HfSbSe4 (space group C2/m, no. 12), V_{Hf}^{×} defect, 36-atom cell; rev-vdW-DF2; density of states within about 0.4 eV of the Fermi level: 0.549 states/eV per atom
Sc4Pt2AuAg (space group R-3m); HSE06; density of states within about 0.2 eV of the Fermi level: 0.488 states/eV per atom
high-pressure UO3(100) surface, 5.2 Å film; HSE06; mean distance to the nearest neighbour: 1.870 Å; distance between the film's outermost nuclei: 5.604 Å; shortest distance between two atoms: 1.745 Å
Zr2In (space group P63/mmc, no. 194); r2SCAN+D3(BJ); density of states within about 0.4 eV of the Fermi level: 0.968 states/eV per atom